Calculated properties

At the HISS level, nitrogen in place of carbon close to where SiO<sub>2</sub> meets the polar surfaces of the 4H polytype of SiC (3.9 Å into the 4H-SiC from interface 1, the Si face, (0001), of 4H-SiC against SiO2) (remark: one site in one model; a metastable level in HSE06; the same calculation in HSE06 missed its lab check) shows an E<sub>t</sub> − E<sub>v</sub> (0/-1), 4H-SiC of 3.49 eV.

At the TASK level, interstitial C near the interface of Al2O3 on 4H-SiC(0001) (1.0 Å into the amorphous Al2O3 from interface 1, the Si face, (0001), of 4H-SiC against Al2O3, bonded to 1 O + 1 Si at charge +2, bonded to 1 Al + 1 H + 1 O + 1 Si at charge -2) (remark: one site in one model; includes a wider rearrangement of the stack; the defect moves or rebonds away from this site; not converged with the cell's size; the same calculation in HSE06 missed its lab check) shows an E<sub>t</sub> − E<sub>v</sub> (-1/-2), 4H-SiC of 2.43 eV.